We ran HSE06 hybrid DFT on the (11-20) surface of SnGe4SSe4 (space group R3m) (7.9 Å film) and found that its avg. NN distance rNN is 2.537 angstrom, its slab thickness d between the centres of the outermost atoms is 6.320 angstrom and its min. internuclear distance is 2.496 angstrom.
We ran DFT (PBEsol) on monoclinic Ag₄CdHgSi₂Se₂Te₆ (space group Cm, No. 8) (remark: doubtful: it relaxed to a cell whose proportions differ from the given one's by over 8%) and found that its heat of formation is -0.13 eV atom⁻¹.
When Ni substituting for Co in ScCo4Al (space group F-43m) (1 in 16) is calculated with r2SCAN meta-GGA, the near-Fermi-level density of states (DOS, window half-width ≈ 0.4 eV) is 0.865 states/eV per atom, the spin polarisation in the vicinity of the Fermi level is -43.78 %, the net spin magnetization integrated over the cell is 22.15 Bohr magnetons and the highest spin moment of any atom is 1.722 Bohr magnetons.
We ran HSE06 hybrid DFT on the (100) surface of Ti3MoC4 (space group I4/mmm) (8.6 Å film) and found that its WF is 4.00 eV.
We ran r2SCAN+D3(BJ) on triclinic NaInP (space group P-1, No. 2) and found that its computed electronic band gap is 0.80 eV.
When Nb3VRh4In2 (space group Amm2) is calculated with HISS, the alloy formation enthalpy from the I4/mmm parent compounds V₂Rh₂In and Nb₂Rh₂In is 18.81 meV per atom.
When the (0 1 0) orthorhombic Co₄Ni surface (space group Immm, No. 71) (film thickness 3.5 Å) is calculated with TM, the WF is 4.74 eV.
When orthorhombic Fe₅Ga (space group Cmmm, No. 65) is calculated with MACE-MPA-0 (machine-learned potential), the mean atomic volume is 12.2 Å³ per atom.
When a substitutional bismuth impurity at the titanium site (Bi_Ti) in tetragonal HfTi₄N₄ (space group I4/m, No. 87) (1 in every 16 substituted) is calculated with OFR2, the near-Fermi-level density of states (DOS, window half-width ≈ 0.4 eV) is 0.467 states/eV per atom.
When monoclinic Ni₃AgCu₂Al₈ (space group Pm, No. 6) is calculated with r2SCAN meta-GGA (remark: doubtful: it includes the strain energy of another functional's geometry), the heat of formation is -0.20 eV atom⁻¹.
We ran DFT (PBEsol) on Ti2SnN (space group R3m) and found that its lowest zone-center optical phonon frequency (negative if imaginary) is 102.0 cm⁻¹.
We ran DFT (PBEsol) on MgHg4SeTe4 (space group Imm2) and found that its lowest zone-center optical phonon frequency (negative if imaginary) is 17.15 cm⁻¹.
We ran PET-OMAD-S (machine-learned potential) on monoclinic InGa₂Al₂Sb₅ (space group Cm, No. 8) and found that its arithmetic mean of the Voigt and Reuss shear moduli is 24.99 GPa, its Hill-averaged Young's modulus is 63.85 GPa, its polycrystalline Poisson's ratio ν (Hill average) is 0.277, its empirically predicted hardness HV is 3.774 GPa, its aggregate compressional wave velocity VP is 3.990 km s⁻¹ and its isotropic aggregate VS is 2.215 km s⁻¹.
We ran OFR2 on S substituting for N in Fe6Ga2N (space group P4/mmm) (1 in 4) (remark: doubtful: it includes the strain energy of another functional's geometry) and found that its ΔE_sub is 2.23 eV.
When a neutral Ir-on-La antisite (site 3 of 3) in La7Ir3 (space group P63mc) (40-atom cell, La-rich) is calculated with PET-OMAD-S (machine-learned potential), the energy of formation is 2.60 eV.
We ran DFT-LDA on Zr substituting for Sc (14-fold site) in Mg5Sc3 (space group Cmmm) (1 in 12) (remark: doubtful: it includes the strain energy of another functional's geometry) and found that its ΔE_sub is 0.31 eV.
When triclinic GaAl₅N₃As₃ (space group P1, No. 1) is calculated with r2SCAN meta-GGA, the near-Fermi-level density of states (DOS, window half-width ≈ 0.4 eV) is 0.149 states/eV per atom.
When the (100) surface of PtPd2Ag6 (space group C2/m) (12.7 Å film) is calculated with DFT (PBEsol), the surface energy σ is 1.45 J/m2.
We ran DFT (PBEsol) on the (10-10) hexagonal ZrPd₂Sb surface (space group P6₃/mmc, No. 194) (film thickness 11.5 Å) and found that its WF is 3.95 eV.
We ran DFT (PBEsol) on monoclinic CuAl₂Se₃I (space group Cm, No. 8) and found that its bulk modulus B0 is 42 GPa.
We ran DFT (PBEsol) on the (101) surface of Au2SiTe4 (space group I-42m) (15.6 Å film) and found that its near-Fermi-level density of states (DOS, window half-width ≈ 0.2 eV) is 0.581 states/eV per atom.
When the (1 1 0) tetragonal Ta₈Ru surface (space group I4/mmm, No. 139) (film thickness 6.9 Å) is calculated with HSE06 hybrid DFT (remark: doubtful: it includes the strain energy of another functional's geometry), the surface energy σ is 2.89 J/m2.
We ran HSE06 hybrid DFT on a 2D slab of ZrSeTe (remark: doubtful) and found that its EA is 4.72 eV.
We ran HSE06 hybrid DFT on a substitutional bromine impurity at the phosphorus site (Br_P) in wurtzite BP (space group P6₃mc, No. 186) (doped with 4.17% bromine) (remark: doubtful: the cell's symmetry or starting geometry may have kept it from a lower structure) and found that its computed largest Eg near the Fermi energy is 1.042 eV. In experiments on undoped BP (phase not stated), the band gap is 2.1 eV (approximate value).